Relaxed structures from a DFT study of the step Ta(NMe2)5 → Ta(NMe2)4* + NMe2* on bare Ru(0001)

They can include metastable forms, forms that only their symmetry keeps from distorting, and reference structures, such as a clean host or a free molecule. Many lattices were held, and may come from another functional. Learned potentials proposed many of the starting structures, and made any amorphous part.

A slab (10 C, 30 H, 5 N, 64 Ru and 1 Ta atoms), relaxed in r2SCAN+rVV10 with the first 32 atoms held:
110
Lattice="10.788 0 0 -5.394 9.3427 0 0 0 22" pbc="T T F"
Ru 0 1.557 4.75
Ru 2.697 1.557 4.75
Ru 5.394 1.557 4.75
Ru 8.091 1.557 4.75
Ru -1.348 3.893 4.75
Ru 1.348 3.893 4.75
Ru 4.045 3.893 4.75
Ru 6.743 3.893 4.75
Ru -2.697 6.228 4.75
Ru 0 6.228 4.75
Ru 2.697 6.228 4.75
Ru 5.394 6.228 4.75
Ru -4.045 8.564 4.75
Ru -1.348 8.564 4.75
Ru 1.348 8.564 4.75
Ru 4.045 8.564 4.75
Ru 1.348 0.779 6.876
Ru 4.045 0.779 6.876
Ru 6.743 0.779 6.876
Ru 9.44 0.779 6.876
Ru 0 3.114 6.876
Ru 2.697 3.114 6.876
Ru 5.394 3.114 6.876
Ru 8.091 3.114 6.876
Ru -1.348 5.45 6.876
Ru 1.348 5.45 6.876
Ru 4.045 5.45 6.876
Ru 6.743 5.45 6.876
Ru -2.697 7.786 6.876
Ru 0 7.786 6.876
Ru 2.697 7.786 6.876
Ru 5.394 7.786 6.876
Ru -0.01 1.556 9.013
Ru 2.704 1.554 9.009
Ru 5.417 1.556 8.993
Ru 8.098 1.552 9.024
Ru -1.343 3.871 9.014
Ru 1.363 3.893 8.997
Ru 4.056 3.875 8.985
Ru 6.765 3.87 8.998
Ru -2.685 6.215 8.987
Ru 0.009 6.228 9.003
Ru 2.692 6.235 8.987
Ru 5.423 6.238 8.995
Ru -4.044 8.569 8.983
Ru -1.335 8.563 8.987
Ru 1.369 8.57 8.999
Ru 4.045 8.581 9
Ru 1.358 0.768 11.029
Ru 4.02 0.769 11.028
Ru -0.016 3.104 11.036
Ru 5.402 3.102 11.009
Ru -1.341 5.468 11.031
Ru 4.085 5.469 10.974
Ru 6.777 5.48 11.02
Ru -0.018 7.745 11.027
Ru -2.693 7.78 11.029
Ru 2.689 7.789 11.021
Ru 5.441 7.797 11.016
Ru 2.71 3.18 11.093
Ru 1.402 5.422 11.102
Ru 6.636 0.694 11.259
Ru 9.499 0.731 11.293
Ru 8.094 3.199 11.26
N 2.273 4.419 12.816
H 4.13 5.53 13.024
H 0.549 3.335 13.233
H 4.038 0.562 13.259
H 1.019 0.995 13.329
H 5.747 3.829 13.288
H 6.714 5.323 13.311
H 3.452 7.786 13.275
N 6.152 0.477 13.39
Ta 7.992 1.458 13.413
N 7.838 3.537 13.44
H 5.216 7.734 13.405
N 9.773 0.337 13.453
H 4.821 2.139 13.52
C 3.317 5.048 13.611
H -0.121 7.904 13.593
C 6.63 4.293 13.734
H -1.574 5.126 13.711
H 1.636 7.906 13.706
C 4.878 1.083 13.782
C 1.347 3.855 13.771
C 4.306 8.255 13.772
C 0.748 8.471 13.977
C 0.208 0.87 14.071
H -0.991 3.53 14.202
C -1.863 4.172 14.185
H 3.806 4.307 14.264
H 2.892 5.838 14.251
H 1.853 3.124 14.424
H 0.896 4.64 14.4
H 0.025 1.835 14.541
H 0.583 0.188 14.842
H 6.479 4.408 14.819
H 4.693 0.953 14.858
H 4.227 8.08 14.857
H 0.674 8.539 15.073
H -2.174 4.353 15.224
N 8.009 1.386 15.495
H 6.181 2.456 15.52
H 9.751 0.329 16.056
C 6.903 2.006 16.201
C 8.887 0.819 16.492
H 6.357 1.274 16.823
H 7.252 2.799 16.885
H 8.359 0.075 17.116
H 9.261 1.594 17.185

A slab (10 C, 30 H, 5 N, 64 Ru and 1 Ta atoms), relaxed in rev-vdW-DF2 with the first 32 atoms held:
110
Lattice="10.788 0 0 -5.394 9.3427 0 0 0 22" pbc="T T F"
Ru 0 1.557 4.75
Ru 2.697 1.557 4.75
Ru 5.394 1.557 4.75
Ru 8.091 1.557 4.75
Ru -1.348 3.893 4.75
Ru 1.348 3.893 4.75
Ru 4.045 3.893 4.75
Ru 6.743 3.893 4.75
Ru -2.697 6.228 4.75
Ru 0 6.228 4.75
Ru 2.697 6.228 4.75
Ru 5.394 6.228 4.75
Ru -4.045 8.564 4.75
Ru -1.348 8.564 4.75
Ru 1.348 8.564 4.75
Ru 4.045 8.564 4.75
Ru 1.348 0.779 6.876
Ru 4.045 0.779 6.876
Ru 6.743 0.779 6.876
Ru 9.44 0.779 6.876
Ru 0 3.114 6.876
Ru 2.697 3.114 6.876
Ru 5.394 3.114 6.876
Ru 8.091 3.114 6.876
Ru -1.348 5.45 6.876
Ru 1.348 5.45 6.876
Ru 4.045 5.45 6.876
Ru 6.743 5.45 6.876
Ru -2.697 7.786 6.876
Ru 0 7.786 6.876
Ru 2.697 7.786 6.876
Ru 5.394 7.786 6.876
Ru -0.011 1.557 9.019
Ru 2.702 1.555 9.013
Ru 5.415 1.558 8.999
Ru 8.096 1.551 9.035
Ru -1.344 3.871 9.021
Ru 1.358 3.891 9.004
Ru 4.057 3.874 8.991
Ru 6.762 3.87 9.005
Ru -2.685 6.216 8.992
Ru 0.008 6.227 9.007
Ru 2.69 6.237 8.993
Ru 5.421 6.238 8.998
Ru -4.044 8.569 8.989
Ru -1.336 8.563 8.993
Ru 1.368 8.57 9.006
Ru 4.042 8.581 9.008
Ru 1.359 0.772 11.044
Ru 4.018 0.77 11.042
Ru 5.4 3.103 11.027
Ru -1.339 5.468 11.047
Ru 4.088 5.471 10.987
Ru 6.773 5.481 11.033
Ru -0.018 7.745 11.041
Ru -2.694 7.781 11.047
Ru 2.687 7.789 11.039
Ru 5.439 7.793 11.03
Ru -0.022 3.102 11.056
Ru 2.709 3.177 11.109
Ru 1.398 5.424 11.12
Ru 6.636 0.697 11.272
Ru 9.497 0.732 11.307
Ru 8.092 3.197 11.277
N 2.277 4.422 12.833
H 4.144 5.537 13.033
H 0.543 3.337 13.249
H 4.023 0.559 13.264
H 1.037 0.986 13.334
H 5.74 3.828 13.31
H 6.708 5.338 13.324
H 3.445 7.781 13.293
N 6.147 0.468 13.41
Ta 7.991 1.459 13.443
H 5.226 7.723 13.402
N 9.781 0.335 13.474
H 4.816 2.145 13.536
N 7.842 3.547 13.462
C 3.326 5.053 13.629
H -0.136 7.888 13.603
H -1.555 5.141 13.71
H 1.634 7.886 13.726
C 4.869 1.081 13.799
C 1.35 3.858 13.794
C 6.628 4.303 13.758
C 4.313 8.247 13.788
C 0.738 8.456 13.997
C 0.224 0.865 14.089
H -0.982 3.537 14.24
C -1.855 4.191 14.205
H 3.818 4.305 14.287
H 2.897 5.848 14.275
H 0.902 4.651 14.431
H 1.863 3.121 14.451
H 0.045 1.838 14.563
H 0.605 0.176 14.864
H 4.674 0.946 14.883
H 6.478 4.424 14.853
H 4.249 8.064 14.882
H 0.658 8.523 15.102
H -2.173 4.397 15.247
N 8.002 1.39 15.533
H 6.162 2.464 15.566
H 9.754 0.321 16.087
C 6.896 2.011 16.246
C 8.887 0.819 16.529
H 6.351 1.274 16.878
H 7.253 2.811 16.933
H 8.355 0.073 17.163
H 9.27 1.601 17.224

A slab (10 C, 30 H, 5 N, 64 Ru and 1 Ta atoms), relaxed in PBEsol with the first 32 atoms held:
110
Lattice="10.788 0 0 -5.394 9.3427 0 0 0 22" pbc="T T F"
Ru 0 1.557 4.75
Ru 2.697 1.557 4.75
Ru 5.394 1.557 4.75
Ru 8.091 1.557 4.75
Ru -1.348 3.893 4.75
Ru 1.348 3.893 4.75
Ru 4.045 3.893 4.75
Ru 6.743 3.893 4.75
Ru -2.697 6.228 4.75
Ru 0 6.228 4.75
Ru 2.697 6.228 4.75
Ru 5.394 6.228 4.75
Ru -4.045 8.564 4.75
Ru -1.348 8.564 4.75
Ru 1.348 8.564 4.75
Ru 4.045 8.564 4.75
Ru 1.348 0.779 6.876
Ru 4.045 0.779 6.876
Ru 6.743 0.779 6.876
Ru 9.44 0.779 6.876
Ru 0 3.114 6.876
Ru 2.697 3.114 6.876
Ru 5.394 3.114 6.876
Ru 8.091 3.114 6.876
Ru -1.348 5.45 6.876
Ru 1.348 5.45 6.876
Ru 4.045 5.45 6.876
Ru 6.743 5.45 6.876
Ru -2.697 7.786 6.876
Ru 0 7.786 6.876
Ru 2.697 7.786 6.876
Ru 5.394 7.786 6.876
Ru -0.005 1.56 8.989
Ru 2.703 1.556 9.004
Ru 5.416 1.559 8.979
Ru 8.096 1.552 9.001
Ru -1.343 3.87 8.994
Ru 1.36 3.891 8.976
Ru 4.052 3.868 8.971
Ru 6.76 3.87 8.982
Ru -2.686 6.219 8.966
Ru 0.008 6.228 8.98
Ru 2.696 6.24 8.961
Ru 5.422 6.234 8.974
Ru -4.041 8.566 8.969
Ru -1.338 8.564 8.972
Ru 1.367 8.569 8.976
Ru 4.039 8.576 8.979
Ru 4.085 5.468 10.949
Ru 1.352 0.771 11.012
Ru 4.038 0.77 11.013
Ru -0.022 3.117 11
Ru 5.405 3.117 10.986
Ru 1.419 5.44 11.044
Ru -1.353 5.468 10.995
Ru 6.785 5.484 10.986
Ru -0.019 7.741 10.993
Ru -2.692 7.761 10.995
Ru 2.69 7.784 10.991
Ru 5.425 7.768 10.982
Ru 2.676 3.19 11.069
Ru 6.649 0.685 11.202
Ru 9.505 0.708 11.187
Ru 8.094 3.197 11.21
N 2.249 4.484 12.762
H 4.224 5.454 12.911
H 1.211 0.314 13.022
H 4.032 0.408 12.977
H 5.703 3.688 13.184
H 0.351 3.76 13.199
N 6.151 0.445 13.295
N 9.89 0.404 13.3
Ta 8.026 1.41 13.321
H 4.745 2.066 13.335
H 5.285 7.772 13.268
H 0.531 1.965 13.416
N 7.806 3.46 13.365
H 6.613 5.204 13.427
H -0.086 7.833 13.354
C 3.345 5.064 13.514
H 3.512 7.87 13.457
C 0.427 0.898 13.623
C 4.833 0.994 13.568
H 1.673 7.889 13.629
C 1.24 4.142 13.738
C 6.568 4.124 13.729
H -1.548 4.985 13.705
C 0.738 8.429 13.839
C 4.453 8.362 13.754
H 2.992 5.925 14.121
C -1.915 4.042 14.172
H 3.786 4.312 14.205
H -1.062 3.347 14.252
H 0.91 5.043 14.3
H 1.607 3.387 14.469
H 4.516 0.808 14.619
H 0.715 0.688 14.678
H 6.386 4.065 14.825
H 4.588 8.298 14.856
H 0.553 8.456 14.934
H -2.28 4.239 15.2
N 8.007 1.265 15.394
H 5.957 1.792 15.558
H 10.05 0.864 15.791
C 6.836 1.574 16.184
C 9.11 1.097 16.309
H 7.008 2.463 16.834
H 6.569 0.738 16.872
H 9.284 2.017 16.916
H 8.911 0.279 17.04
